Simulation summary

α-quartz SiO2 in P3221, C on Si's site next to F on O's site, charge 0, C1 symmetry, local vibrational mode: the highest of 4, mainly a stretch of O-C / r2SCAN meta-GGA / fraction of the mode's kinetic energy on one O atom 1.35 Å from the defect C atom: 0.48 / kinetic energy distribution (KED) fraction for the C atom in the defect: 0.31 / vibration angle of the defect's C atom with respect to the c-axis: 59 °
4H-SiC, native C interstitial neighboring O in an interstitial position, 4H polytype, charge +1, Cs symmetry, local vibrational mode: the 4th highest of 4, in a phonon gap / r2SCAN meta-GGA / kinetic energy distribution (KED) fraction for the O atom in the defect: 0.29 / fraction of the mode's kinetic energy on a Si atom 1.72 Å from the defect's C atom: 0.21 / fraction of the mode's kinetic energy on a C atom 1.47 Å from the defect's O atom: 0.06 / fraction of the mode's kinetic energy on a Si atom 1.66 Å from the defect's O atom: 0.06 / vibration angle of the defect's O atom with respect to the c-axis: 75 °
diamond cubic Si in Fd-3m, C at a substitutional site neighboring O in an interstitial position, charge 0, Cs symmetry, local vibrational mode: the 5th highest of 5 / r2SCAN meta-GGA / kinetic energy distribution (KED) fraction for the C atom in the defect: 0.76 / mode KE fraction on one Si at 2.03 Å from defect C (higher of 2 values): 0.06 / lesser of the fractional contributions to the mode kinetic energy from the 2 Si neighbours 2.03 Å away from the C of the defect: 0.06 / fraction of the mode's kinetic energy on a Si atom 1.61 Å from the defect's O atom: 0.04 / fraction of the mode's kinetic energy on a Si atom 1.97 Å from the defect's C atom: 0.03 / angular deviation from ⟨110⟩ of the motion of the carbon atom in the defect: 0 °
monoclinic HfO2 in P21/c, Si on Hf's site next to Y on Hf's site, charge -1, C1 symmetry, local vibrational mode: the 2nd highest of 3, mainly a stretch of O-Si / r2SCAN meta-GGA (remark: the structure may be metastable in r2SCAN) / fraction of the mode's kinetic energy on one O atom 1.64 Å from the defect Si atom: 0.58 / kinetic energy distribution (KED) fraction for the Si atom in the defect: 0.26 / fraction of the mode's kinetic energy on one O atom 1.63 Å from the defect Si atom: 0.08